When a neutral boron interstitial in triclinic Hf<sub>5</sub>Ta<sub>2</sub>C<sub>7</sub> (P-1) (simulation box of 28 atoms) is calculated with HSE12s, the average DOS within approximately ±0.4 eV of the Fermi level is 0.188 states/eV per atom.
When cubic Hf<sub>6</sub>Al<sub>2</sub>N (Fm-3m) is calculated with HSE12s, the average DOS within approximately ±0.4 eV of the Fermi level is 0.670 states/eV per atom.
We ran BEEF-vdW on niobium incorporated on the tungsten sublattice in cubic WIrO<sub>6</sub> (Fm-3m) (1 out of 4) and found that its average DOS within approximately ±0.4 eV of the Fermi level is 0.515 states/eV per atom.
We ran BLYP on RePtFe2 (C2/m) (remark: not the ground state) and found that its average DOS within approximately ±0.4 eV of the Fermi level is 1.150 states/eV per atom, its degree of spin polarisation around E<sub>F</sub> is 4.25 % and its maximum site-projected spin moment is 0.942 Bohr magnetons.
When bismuth incorporated on the yttrium sublattice in AlB2-type YB<sub>2</sub> (P6/mmm) (1 out of 8) is calculated with DFT (r2SCAN), the average DOS within approximately ±0.4 eV of the Fermi level is 0.281 states/eV per atom.
We ran hybrid DFT (HSE06) on tetragonal Mg<sub>5</sub>GaSn (P4/mmm) (remark: doubtful) and found that its average DOS within approximately ±0.4 eV of the Fermi level is 0.232 states/eV per atom.
When the neutral palladium vacancy in trigonal Pt<sub>3</sub>Pd<sub>2</sub>Zn<sub>4</sub> (P-3m1) (simulation box of 36 atoms) is calculated with DFT (r2SCAN), the average DOS within approximately ±0.4 eV of the Fermi level is 0.297 states/eV per atom.
We ran hybrid DFT (HSE06) on a neutral Ag vacancy in Mg2AgGeTe4 (I-42m) (32-atom cell) and found that its average DOS within approximately ±0.4 eV of the Fermi level is 0.209 states/eV per atom.
We ran DFT-PBEsol on a neutral N interstitial in Sr8PtBi5 (I-4) (28-atom cell) and found that its average DOS within approximately ±0.4 eV of the Fermi level is 0.232 states/eV per atom.
We ran DFT (r2SCAN) on gallium incorporated on the tin sublattice in hexagonal Zr<sub>5</sub>AgSn<sub>3</sub> (P6<sub>3</sub>/mcm) (Ga doping level: 16.7%) and found that its average DOS within approximately ±0.4 eV of the Fermi level is 0.670 states/eV per atom.
When nickel incorporated on the cobalt sublattice in Ni2In-type MnCoGe (1 out of 12) is calculated with DFT-PBEsol, the average DOS within approximately ±0.4 eV of the Fermi level is 0.775 states/eV per atom, the degree of spin polarisation around E<sub>F</sub> is -12.70 %, the net spin magnetic moment per cell is 34.05 Bohr magnetons and the maximum site-projected spin moment is 2.573 Bohr magnetons.
We ran DFT (LDA) on silicon incorporated on the indium sublattice in rhombohedral La<sub>4</sub>InGa<sub>2</sub> (R-3m) (1 out of 4) and found that its average DOS within approximately ±0.4 eV of the Fermi level is 0.964 states/eV per atom.
When bismuth incorporated on the tungsten sublattice (site 3 of 3) in tetragonal HfW<sub>3</sub>N<sub>2</sub> (P4mm) (Bi doping level: 16.7%) is calculated with HSE12, the average DOS within approximately ±0.4 eV of the Fermi level is 0.252 states/eV per atom.
We ran DFT-PBEsol on antimony incorporated on the chromium sublattice in tetragonal LaCr<sub>2</sub>Si<sub>2</sub>C (P4/mmm) (1 out of 8) and found that its average DOS within approximately ±0.4 eV of the Fermi level is 0.659 states/eV per atom, its degree of spin polarisation around E<sub>F</sub> is 4.21 %, its net spin magnetic moment per cell is 3.257 Bohr magnetons and its maximum site-projected spin moment is 0.642 Bohr magnetons.
We ran DFT (LDA) on a substitutional beryllium atom in α-Fe (1 out of 32) and found that its average DOS within approximately ±0.4 eV of the Fermi level is 1.041 states/eV per atom, its degree of spin polarisation around E<sub>F</sub> is 20.97 %, its net spin magnetic moment per cell is 67.25 Bohr magnetons and its maximum site-projected spin moment is 2.244 Bohr magnetons.
We ran hybrid DFT (HSE06) on tetragonal La<sub>2</sub>Co<sub>3</sub>PtAs<sub>4</sub> (P-4m2) and found that its average DOS within approximately ±0.4 eV of the Fermi level is 0.303 states/eV per atom, its degree of spin polarisation around E<sub>F</sub> is -5.29 % and its maximum site-projected spin moment is 1.913 Bohr magnetons.
When tetragonal La<sub>2</sub>Au<sub>4</sub>GaSi<sub>3</sub> (P-4m2) is calculated with r²SCAN+rVV10, the average DOS within approximately ±0.4 eV of the Fermi level is 0.333 states/eV per atom.
We ran optB88-vdW on In substituting for Al in Y2Co3AlGe4 (P-4m2) (1 in 4) and found that its average DOS within approximately ±0.4 eV of the Fermi level is 0.677 states/eV per atom, its degree of spin polarisation around E<sub>F</sub> is -10.89 % and its maximum site-projected spin moment is 0.422 Bohr magnetons.
When the neutral cobalt vacancy in tetragonal TiCo<sub>2</sub>Cu (P4/mmm) (simulation box of 32 atoms) is calculated with r²SCAN+rVV10 (remark: doubtful), the average DOS within approximately ±0.4 eV of the Fermi level is 0.494 states/eV per atom, the degree of spin polarisation around E<sub>F</sub> is -58.59 %, the net spin magnetic moment per cell is 5.885 Bohr magnetons and the maximum site-projected spin moment is 1.282 Bohr magnetons.
We ran AM05 on trigonal Y<sub>6</sub>GaBi<sub>2</sub> (P31m) and found that its average DOS within approximately ±0.4 eV of the Fermi level is 1.387 states/eV per atom.
When Ba11Sr3 (C2/m) is calculated with DFT (r2SCAN), the average DOS within approximately ±0.4 eV of the Fermi level is 1.738 states/eV per atom.
We ran DFT (r2SCAN) on monoclinic Ta<sub>2</sub>V<sub>2</sub>GaGe (C2/m) and found that its average DOS within approximately ±0.4 eV of the Fermi level is 0.636 states/eV per atom, its shear modulus (VRH average) is 112.4 GPa, its E<sub>Hill</sub> is 283.9 GPa, its alloy formation enthalpy from the Imma parent compounds TaVGa and TaVGe is -19.76 meV atom⁻¹, its Poisson's ratio (Voigt–Reuss–Hill average) is 0.263 and its longitudinal sound speed in the polycrystalline material is 5.597 km s⁻¹.
When Hf2VN3 (P-3m1) is calculated with MGGAC (remark: doubtful), the average DOS within approximately ±0.4 eV of the Fermi level is 0.520 states/eV per atom.
When tetragonal Hf<sub>9</sub>In<sub>2</sub>Al (P4/mmm) is calculated with optB88-vdW, the average DOS within approximately ±0.4 eV of the Fermi level is 0.845 states/eV per atom.